Calculated properties

compound & case & functional & remark & ΔEB(O 1s, initial state) with respect to the pristine-film O average [eV] & initial-state O 1s core-level binding energy shift relative to the same atom in the defect-free structure [eV] \\
\hline
low-density non-crystalline InGaZnO4 (mass density 5.24 g/cm³) & O atom (bonded to 2 In and 1 Zn; 3.54 Å from the defect) at interstitial H (charge -1; as a hydroxyl; nearest metals Ga at 2.4 Å, Zn at 2.8 Å, In at 2.9 Å, Ga at 3.0 Å and Ga at 3.2 Å) & r2SCAN & not checked against measurements; a learned potential made the glass; it may ionize in a larger cell; metals trap two of the electrons, and in HSE06 such forms are almost never as stable as charge +1; includes a lasting rearrangement of the glass; without the cell's charged background, about 0.2 eV higher per unit of positive charge; with the core hole its sign may differ & -0.59 & -0.60 \\
a-InGaO (In:Ga = 3:1) & O atom (bonded to 3 In; 2.50 Å from the defect) at an O vacancy holding two H (charge 0; as two H on metals; the missing O was bonded to 1 In and 2 Ga; nearest metals Ga at 1.9 Å, Ga at 2.0 Å, In at 2.3 Å, In at 3.2 Å and Ga at 3.2 Å) & r2SCAN & not checked against measurements; a learned potential made the glass; with the core hole its sign may differ & -0.61 & 0.08 \\